According to rVV10, barium pyroselenite (No. 15) has an average electron effective mass of 1.04 m_0.

At the r²SCAN level, a V<sub>Sc</sub><sup>×</sup> center (12-fold site) in Sc<sub>2</sub>Pd<sub>2</sub>Ge<sub>3</sub> (No. 11) (28-atom cell) shows a DOS near E<sub>F</sub> (about ±0.4 eV) of 0.443 states/eV per atom.